formula, space group, case, functional, result
Ga2AlN3, "I-4m2, No. 119", uniaxial strain ε = +0.8% along [110], r2SCAN, lowest optical phonon at the zone centre (negative if imaginary) 175.5 cm⁻¹; mean lattice thermal conductivity at 300 K 122.3 W/(m K); lattice thermal conductivity across the c axis at 300 K 141.3 W/(m K); mean lattice thermal conductivity at 300 K with a single isotope of each element 134.3 W/(m K)
BaSr2SnO, "P4/mmm, No. 123", -, HSE06, lowest optical phonon at the zone centre (negative if imaginary) 66.92 cm⁻¹
ordered Hf0.25Zr0.75Br2, "R3m, No. 160", -, r2SCAN+D3(BJ), lowest optical phonon at the zone centre (negative if imaginary) 95.13 cm⁻¹
VRu2Mg, "Fm-3m, No. 225", under an applied pressure of 10 GPa, PET-MAD-S 1.6 (machine-learned potential), lowest optical phonon at the zone centre (negative if imaginary) 215.2 cm⁻¹
ordered In0.5Ga0.5S0.5Se0.5, "P6_3mc, No. 186", shear strain of +0.75% between the [1-100] and [0001] directions, MACE-MPA-0+D3(BJ) (machine-learned potential), lowest optical phonon at the zone centre (negative if imaginary) 20.29 cm⁻¹
Cu2Ta3, "P-3m1, No. 164", -, MACE-MPA-0 (machine-learned potential), lowest optical phonon at the zone centre (negative if imaginary) 60.55 cm⁻¹
InAlSb2, P-4m2, -0.8% biaxial strain in the (001) plane, PET-MAD-S 1.6+D3(BJ) (machine-learned potential), lowest optical phonon at the zone centre (negative if imaginary) 37.08 cm⁻¹
ordered In0.75Al0.25P0.25As0.75, "Pmm2, No. 25", -, PBEsol, lowest optical phonon at the zone centre (negative if imaginary) 44.85 cm⁻¹